Calculated properties

With PBE, we obtain for ZrN (No. 194) (-3% uniaxial strain along [1-100], other dimensions held) an average nearest-neighbor distance of 2.254 Å, a shortest bond length from Zr to its first coordination sphere of 2.254 Å and a longest Zr bond length in the first coordination shell of 2.289 Å.
With PBE, we obtain for TlCl (No. 225) (+0.75% shear strain between [110] and [001]) an average nearest-neighbor distance of 3.261 Å, a shortest bond length from Cl to its first coordination sphere of 3.261 Å and a longest Cl bond length in the first coordination shell of 3.261 Å.
Calculations on Ta3Zr3Sb2 (No. 25) (on the lattice of Ta3Nb3Sb2) with PBE yield an average nearest-neighbor distance of 2.694 Å and a Zr-site bond length averaged over the 14 nearest neighbours of 3.083 Å.
With PBEsol, we obtain for NiMn (No. 123) (on the lattice of PtMn) an average nearest-neighbor distance of 2.679 Å and a Ni-site bond length averaged over the 12 nearest neighbours of 2.700 Å.
With PBE, we obtain for InAlNAs (No. 160) (on the lattice of InGaNAs) an average nearest-neighbor distance of 2.286 Å and an Al-site bond length averaged over the 3 nearest neighbours of 2.187 Å.
Calculations on ZrW3Si4 (No. 25) (+1% uniaxial strain along [010], other dimensions held) with PBEsol yield an average nearest-neighbor distance of 2.559 Å, a shortest bond length from W to its first coordination sphere of 2.497 Å and a longest W bond length in the first coordination shell of 2.674 Å.
With rev-vdW-DF2, we obtain for Ge4SSe3 (Pm) (-2.25% uniaxial strain along [010], other dimensions held) an average nearest-neighbor distance of 2.531 Å, a shortest bond length from Ge to its first coordination sphere of 2.444 Å and a longest Ge bond length in the first coordination shell of 2.611 Å.
With PBE, we obtain for Mg5ZnO6 (No. 157) (+1.5% shear strain between [11-20] and [0001]) an average nearest-neighbor distance of 1.987 Å, a shortest bond length from Mg to its first coordination sphere of 1.982 Å and a longest Mg bond length in the first coordination shell of 2.004 Å.
With PBE, we obtain for BiGaO3 (No. 194) (on the lattice of LuGaO3) an average nearest-neighbor distance of 1.953 Å and a Bi-site bond length averaged over the 6 nearest neighbours of 2.280 Å.
With PBEsol, we obtain for Pb2ZrHfO6 (No. 123) (on the lattice of Pb2ZrTiO6) an average nearest-neighbor distance of 2.177 Å and a Hf-site bond length averaged over the 6 nearest neighbours of 2.011 Å.
Calculations on Ti3PtSi4 (No. 6) (+2% uniaxial strain along [001], other dimensions held) with PBEsol yield an average nearest-neighbor distance of 2.470 Å, a shortest bond length from Ti to its first coordination sphere of 2.500 Å and a longest Ti bond length in the first coordination shell of 2.784 Å.
Calculations on YScNi2Ga10 (No. 47) (+3% shear strain between [100] and [001]) with LDA yield an average nearest-neighbor distance of 2.531 Å, a shortest bond length from Sc to its first coordination sphere of 2.815 Å and a longest Sc bond length in the first coordination shell of 2.912 Å.
Calculations on ordered CoSi0.5Ge0.5 (No. 26) (+1.6% uniaxial strain along [100], other dimensions held) with PBE yield an average nearest-neighbor distance of 2.319 Å, a shortest bond length from Ge to its first coordination sphere of 2.343 Å and a longest Ge bond length in the first coordination shell of 2.701 Å.
With PBE, we obtain for an isolated sheet of MoReS4 (+1% biaxial strain in its plane) an average nearest-neighbor distance of 2.398 Å, a height difference Δz between the highest and lowest atoms of 3.216 Å, a shortest bond length from S to its first coordination sphere of 2.383 Å and a longest S bond length in the first coordination shell of 2.470 Å.
With PBE, we obtain for an isolated sheet of Sb2SeTe2 (-0.5% biaxial strain in its plane) an average nearest-neighbor distance of 3.003 Å, a height difference Δz between the highest and lowest atoms of 7.133 Å, a shortest bond length from Sb to its first coordination sphere of 2.996 Å and a longest Sb bond length in the first coordination shell of 3.032 Å.
Calculations on ordered Ge0.25Si0.75O2 (No. 5) (on the lattice of SnSi3O8) with PBEsol yield an average nearest-neighbor distance of 1.644 Å.
With PBEsol, we obtain for Ba2RuSnO6 (No. 12) (on the lattice of Sr2RuSnO6) an average nearest-neighbor distance of 2.137 Å and a Ba-site bond length averaged over the 5 nearest neighbours of 2.804 Å.
Calculations on Li2HfWO6 (No. 146) (+3% shear strain between [0001] and [1-100]) with PBE yield an average nearest-neighbor distance of 1.955 Å, a shortest bond length from O to its first coordination sphere of 1.874 Å and a longest O bond length in the first coordination shell of 2.422 Å.
Calculations on CsTaS3 (P63mc) (+2% biaxial strain in the (0001) plane, other dimensions held) with r2SCAN yield an average nearest-neighbor distance of 2.609 Å, a shortest bond length from Cs to its first coordination sphere of 3.789 Å and a longest Cs bond length in the first coordination shell of 3.864 Å.
Calculations on an isolated sheet of ordered HfSe0.75S1.25 (+1.2% biaxial strain in its plane) with PBEsol yield an average nearest-neighbor distance of 2.569 Å, a height difference Δz between the highest and lowest atoms of 3.209 Å, a shortest bond length from Se to its first coordination sphere of 2.660 Å and a longest Se bond length in the first coordination shell of 2.675 Å.
Calculations on MgCu2GeTe4 (No. 82) (on the lattice of MgCu2SnTe4) with PBE yield an average nearest-neighbor distance of 2.673 Å and a Ge-site bond length averaged over the 4 nearest neighbours of 2.730 Å.
With PBEsol, we obtain for Sn3STe2 (No. 164) (+2% uniaxial strain along [0001], other dimensions held) an average nearest-neighbor distance of 3.037 Å, a shortest bond length from Sn to its first coordination sphere of 2.928 Å and a longest Sn bond length in the first coordination shell of 3.149 Å.
Calculations on TiMo3S8 (P-6m2) (-3% biaxial strain in the (0001) plane, other dimensions held) with r2SCAN+D3(BJ) yield an average nearest-neighbor distance of 2.382 Å, a shortest bond length from Mo to its first coordination sphere of 2.385 Å and a longest Mo bond length in the first coordination shell of 2.386 Å.
With PBEsol, we obtain for YNaOS (No. 156) (on the lattice of YAgOS) (remark: doubtful) an average nearest-neighbor distance of 2.265 Å.